Simulation summary

Task: estimate the r²SCAN on r²SCAN+rVV10 geometries result for a Pca2_1 HfO2 (100) slab in vacuum (7 cation layers) (polar axis [001], no adsorbates) (remark: not checked against measurements).
Answer: surface energy σ (mean of both faces) 1.70 J m⁻², energy above the bulk monoclinic (P21/c) polymorph 445.6 meV per cation, total energy of the corresponding bulk phase relative to the bulk m-phase (P21/c) 61.7 meV per cation and unsigned vacuum potential jump ΔV_vac between opposite faces 0.01 eV